First-principles data

With r2SCAN, we obtain for Ru4GeSi3 [R3] (-2.4% uniaxial strain along [0001]) an average transverse strain of 0.581 %.
With HSE06@PBE, we obtain for Cd1 S5 Se1 Zn5 [#156] (biaxially strained by -2% in the (11-20) plane) a calculated minimum direct energy gap of 2.246 eV.